First-principles data

compound; symmetry; system; functional; remark; result
bimolecular gas-phase abstraction step SiCl3 + MoOCl3 → SiCl4 + MoOCl2; -; -; transition-state theory with Eckart tunneling on PW6B95-D3(BJ)//ωB97X-D3(BJ); "not checked against measurements; overstated, as the saddle lies below the reactants"; "log10 k at 100 °C (high-pressure limit, k in cm³ molecule⁻¹ s⁻¹) -9.9; log10 k at 200 °C (high-pressure limit, k in cm³ molecule⁻¹ s⁻¹) -10.9; log10 k at 300 °C (high-pressure limit, k in cm³ molecule⁻¹ s⁻¹) -11.8; log10 k at 400 °C (high-pressure limit, k in cm³ molecule⁻¹ s⁻¹) -12.4"
interstitial H in amorphous In-Ga-Sn oxide (In:Ga:Sn = 4:1:1); -; mean over samples; HSE06 + transition-state theory with r²SCAN prefactors; "a learned potential made the glass; the activation energy is too high, to judge by measurements on In-Ga-Zn oxides"; "log10 D (cm²/s) at 100 °C, E_F at the CBM, with trapping in charge state -1 -19.5; log10 D (cm²/s) at 200 °C, E_F at the CBM, with trapping in charge state -1 -15.7; log10 D (cm²/s) at 300 °C, E_F at the CBM, with trapping in charge state -1 -13.2; log10 D (cm²/s) at 400 °C, E_F at the CBM, with trapping in charge state -1 -11.4"
bare Ir(111); -; ordered monolayer of the thiol C11H22S (R-SH → RS* + ½ H2, R = undec-10-enyl), 5.24 molecules per nm², 1 per cell; BEEF-vdW on rev-vdW-DF2 geometries; "not checked against measurements; a thicker slab probably binds a little more strongly"; SAM formation energy per molecule vs the unfunctionalized surface and gas-phase precursor (negative if exothermic) -1.89 eV
β-Ga2O3 (C2/m) with Ta on 4.17% of the Ga sites (1.6×10²¹ cm⁻³); -; periodic array of neutral dopants, site beside 6 O, at the undoped r2SCAN lattice, site symmetry m, no spin-orbit coupling; TASK on r²SCAN geometries; "not checked against measurements; dopant states pin the Fermi level, so the carrier count is an estimate"; "ΔE_VBM (doped minus undoped, host cores aligned) -0.079 eV; spectral weight retained by the valence band edge 95 %; tantalum character of the valence band edge 0.0 %; minority-minus-majority spin splitting of the valence band maximum (VBM) -0.001 eV; energy shift of the bottom of the conduction band on doping, with the cores of the host atoms lined up 0.048 eV; spectral weight retained by the conduction band edge 73 %"
the reactant complex of the gas-phase protolysis Mo(OH)2F4 + H2O → Mo(OH)3F3 + HF; -; singlet; ωB97X-D3(BJ); -; "entropy relative to the separated reactants at 298 K and 1 bar -129.7 J/(mol K); additional inter-reactant H–O bond distance 1.56 Å; H-O Mayer bond order (extra bond between the reactants) 0.20; Hirshfeld group charge Q of the atoms originating from the first reactant -0.15 e"
the first transition state in the aqueous cleavage of the Sc-N bond of ScF2(H2O)-NHSc(OH)2(H2O) (a cluster model of ScN) by F⁻; -; "3 further explicit waters, etchant at 1 mol/L, a path on which the metal first binds the new group; at this point: Sc-F forms"; B3LYP-D4/C-PCM; -; "distance between the central Sc and the leaving N 2.227 Å; imaginary frequency (absolute value) 114 cm⁻¹; Sc-F distance (forming bond) 2.658 Å; ∠(forming bond, bond to LG) 77 °"
amorphous In-Ga-Zn-O (In:Ga:Zn = 4:1:1); -; "In atom (neighbours O at 2.02, 2.04, 2.08 and 2.12 Å; nearest metal In at 3.31 Å; 2.71 Å from the defect) at an O vacancy (charge +1; the missing O was bonded to 2 In, 1 Ga and 1 Zn; nearest metals Zn at 1.9 Å, Ga at 2.0 Å, In at 2.5 Å, In at 2.7 Å and Ga at 3.2 Å)"; r²SCAN; "a learned potential made the glass; the structure isn't a minimum in HSE06; this form is never the stable one in HSE06"; "s-like net spin within the atom's PAW radius -0.001 electrons; atomic p spin population (PAW sphere) -0.001 electrons; local d spin magnetization in the PAW sphere 0.000 electrons"
cubic ordered In0.75Al0.25As; P-43m, #215; Rh dopant on an Al site (Rh_Al), ordered alloy; HSE; a charge may not be stable; upper limit of the stable charge-state range 2 e
a shorted capacitor of tetragonal (P42/nmc) ZrO2 (100) between O-ended RuO2(100) electrodes; -; 8 cation planes thick, clamped to the polar phase's lattice, pseudocubic indices, fourfold axis in the plane along the polar phase's long axis, rutile RuO2 strained to fit the film, single domain, at the narrower of its two interfaces; r²SCAN+rVV10; "not checked against measurements; an electrode reconstructed; an interface reacted; the film reconstructed here"; "interface distance d from the film's terminal cations to the electrode's first atomic layer 1.54 Å; electrode rumpling (first atomic layer) 0.54 Å; electrode Bader charge (half nearest the interface) -1.53 e/nm²; mean QTAIM charge of the outermost O atoms in the film -1.10 e; maximum vertical offset Δz of the film's O from its outermost cations (positive toward the electrode) 1.72 Å"
cubic ordered Ga0.875Al0.125As; F-43m, #216; C dopant on a Ga site (C_Ga), ordered alloy, substitution at a 4a site surrounded by 4 arsenic atoms on average 2.46 Å away, grown to best favour this substitution, with carbon and gallium chemical potentials of 0 and -0.9 eV referenced to the pure elements; r²SCAN with HSE06 band edges; not checked against measurements; "formation energy in the +1 charge state with the Fermi level at the valence band maximum 3.29 eV; formation energy in the 0 charge state with the Fermi level at the valence band maximum 4.28 eV; formation energy in the -1 charge state with the Fermi level at the valence band maximum 5.54 eV; formation energy for E_F in the middle of the band gap 4.03 eV"
reaction Me-amd* → CH3CNCH3* + CH3N* on Al-terminated NiAl(100); -; Me-amd: N,N'-dimethylacetamidinate; optB88-vdW//rev-vdW-DF2; the same calculation in rev-vdW-DF2 missed its lab check; activation barrier relative to the adsorbed reactant 0.26 eV
gallium zinc oxide (amorphous, 1 Ga per 5 Zn); -; "Zn atom (bonded to 3 O and 1 H; to 4 O without the defect; 2.15 Å from the defect) at an O vacancy holding one H (charge -1; as H on metal; the missing O was bonded to 1 Ga and 3 Zn; nearest metals Zn at 1.6 Å, Zn at 2.2 Å, Zn at 2.2 Å, Ga at 2.3 Å and Zn at 3.3 Å)"; LAK on r²SCAN geometries; "such values missed their lab check; a learned potential made the glass; it may ionize in a larger cell; metals trap two of the electrons, and in HSE06 such forms are almost never as stable as charge +1"; ⁶⁷Zn NQCC (C_Q) 45.8 MHz
bare Co(0001); -; ordered monolayer of the phosphonic acid C6H6F9O3P (R-PO(OH)2 → RPO3H* + ½ H2, R = 1H,1H,2H,2H-perfluorohexyl), 2.72 molecules per nm², 1 per cell; r²SCAN+rVV10 on rev-vdW-DF2 geometries; "not checked against measurements; uncertain by about 0.2 μB"; adsorption-induced change in the spin magnetic moment of the ferromagnetic slab 0.7 μB per molecule
adsorbed (CH3)2NNH2 on Rh(111) bearing 1.3 preadsorbed 1,1,1,5,5,5-hexafluoroacetylacetonate (hfac) groups per nm²; -; 1.57 nm² cell, hfac: hexafluoroacetylacetonate; optB88-vdW//rev-vdW-DF2; the same calculation in rev-vdW-DF2 missed its lab check on clean surfaces; E_ads (negative if bound) -2.30 eV
beta-Ga2O3; -; Au dopant on a Ga site (Au_Ga), gallium site having 6 oxygen neighbours, mean distance 2.00 Å, excess of spin-up over spin-down worth 1 μB at charge +1 and 0 μB at charge 0; DD-r²SCAN; "the host also self-traps holes; such values missed their lab check"; "vertical optical emission energy, defect to valence band, charge 0 before capture 1.44 eV; Franck-Condon photoionization energy for hole release from charge +1 3.88 eV"
bare, unpassivated amorphous Al2O3; -; "C atom (in C2H6Ga; bonded to 3 H and Ga; one of 2 alike) of reacted GaMe3 (split into C2H6Ga (on O) and CH3 (on Al)), adsorbed at an areal density of 0.90/nm²"; PBEsol ΔSCF on r²SCAN+rVV10 geometries; "its lab check passed, but had no case like this; one small patch, and a learned potential made the glass; other products may be lower"; E_B(C 1s) (adsorbate-free surface E_vac = 0, calibrated to one experimental line) 289.26 eV
gallium zinc oxide (amorphous, 1 Ga per 2 Zn); -; O atom (bonded to 1 Ga and 3 Zn at 1.90 to 2.10 Å), undefected host, quenched structure no. 6; r²SCAN with semicore states; "such values missed their lab check; a learned potential made the glass"; ¹⁷O quadrupole coupling constant (C_Q) -2.89 MHz
ZnEt2 adsorbed on GaN(0001), with H on three in four of the top Ga atoms; -; undissociated, 0.95 molecules/nm²; r²SCAN+rVV10; "partly dissociated, with a bond stretched by over 18%; the slab has an unscreened polarization field; at best metastable, as a reacted form is lower in r2SCAN+rVV10; a bond of the surface opens"; "E_def,surf 1.52 eV; adsorbate deformation energy 2.65 eV; adsorbate-slab interaction energy, excluding deformation energies -5.79 eV; nonlocal correlation contribution to the adsorption energy (dispersion) -0.62 eV"
equilibrium [Ce(H2O)8]³⁺ + P2O7⁴⁻ ⇌ [Ce(P2O7)(H2O)6]⁻ + 2 H2O in aqueous solution; -; ligand, in any protonation state: pyrophosphate; r²SCAN-D4/SMD//B3LYP-D4 with no outer waters; "the same calculation in ωB97M-V/SMD missed its lab check; the method's mean absolute error on like measurements is 10.1 log units; Ce's f orbital was held fixed, which can move it by several kJ/mol"; log10 of the complex formation constant at 25 °C 32.3
hexagonal NbN; P-6m2, #187; vacancy-assisted Sb migration, replacing nitrogen, with a nitrogen-site vacancy as its partner; r²SCAN; "not checked against measurements; a structure wasn't relaxed in its final electronic state; activation energies built on it missed their lab check"; "E_m in the (001) plane 4.21 eV; upper limit on the migration energy for diffusion in all three dimensions 5.21 eV; maximum saddle-point energy of the dopant-moving jumps, with the lowest dopant–vacancy pair as zero 4.09 eV"
(CH3)3CNH2(a) → CH3C(CH2)(CH3)NH2(a) + H(a) on Ru(0001) precovered with 2.9 trimethylenemethane/nm²; -; 1.02 nm² cell, tmm: trimethylenemethane; RPBE//rev-vdW-DF2; the reactant is unbound in this method, so this means little; activation barrier relative to the adsorbed reactant 2.79 eV
h-BN; P63/mmc, #194; B-O pair (B_N–O_N), at the measured lattice, charge 0, spin 1/2, about C1 symmetry, nucleus: N with 3 B at 1.44 to 1.45 Å, 3.27 Å from the atom with the most spin, the lower in isotropic coupling's size of 2 such; HSE; -; PAW-sphere p spin population of the atom 0.008 electrons
cubic ZrC; Fm-3m, #225; vacancy-assisted Bi migration, replacing zirconium, with a zirconium-site vacancy as its partner; r²SCAN; "this method missed its lab check; an upper bound; a lower path may be missing"; activation energy for diffusion with a frozen-in vacancy concentration 2.66 eV
pristine (10-10) surface of wurtzite ZnO; -; ordered monolayer of the carboxylic acid C7HF5O2 (R-COOH → RCOO* + H*, R = pentafluorophenyl, H* on a surface anion), grafting density 2.98 molecules/nm², 1 per simulation cell; r²SCAN+rVV10 on rev-vdW-DF2 geometries; "this kind of calculation missed its lab check; such changes were mostly too negative"; ΔΦ (vacuum level shift, no band bending) 0.10 eV